- CaAu3Sn3 (P21/m): HSE (remark: doubtful: it includes the strain energy of another functional's geometry) E_form -0.33 eV per atom
- ordered Sn0.5Ge0.5Pb3 (P-42m): PET-OMAD-S (machine-learned potential) E_form 0.24 eV per atom
- CdHg4SeTe4 (P1): SCAN (remark: doubtful: it includes the strain energy of another functional's geometry) E_form -0.23 eV per atom
- Ca3PbH2 (Cmcm): r²SCAN E_form -0.72 eV per atom
- Mn3Al9Si (P63/mmc): AM05 (remark: doubtful: it includes the strain energy of another functional's geometry) E_form -0.30 eV per atom
- RuZn2Si (P63/mmc): GGA-PBEsol E_form -0.25 eV per atom
- Ga2S3 (gallium(III) sulfide) (Cmc21), isolated sheet, 1L nanosheet: rVV10 E_form -0.66 eV per atom
- SrLaPd2As2 (Imm2): optB86b-vdW (remark: doubtful: it includes the strain energy of another functional's geometry) E_form -1.13 eV per atom